- Cd5HgS2Te4 [P3m1], bismuth incorporated on the tellurium sublattice (site 4 of 4), sublattice concentration 1/12: N12 (remark: doubtful: the moment doesn't fit the electron count, so bands are partly filled on this k-mesh) net spin moment of the cell 0.555 μB, largest spin moment on one atom 0.112 μB
- B2Ga2O7Sr [Cmcm], neutral gallium vacancy, 48-atom host supercell: DFT (PBEsol) net spin moment of the cell 3 μB, largest spin moment on one atom 0.576 μB
- FrScSe2 [P63/mmc], Ra substituting for Fr, 1 in 8: r2SCAN meta-GGA (remark: doubtful) net spin moment of the cell 0.311 μB, largest spin moment on one atom 0.029 μB
- Cd4Mg2SeTe5 [P3m1], iodine incorporated on the tellurium sublattice (site 1 of 5), sublattice concentration 1/15: DFT (PBEsol) (remark: doubtful: the moment doesn't fit the electron count, so bands are partly filled on this k-mesh) net spin moment of the cell 0.521 μB, largest spin moment on one atom 0.030 μB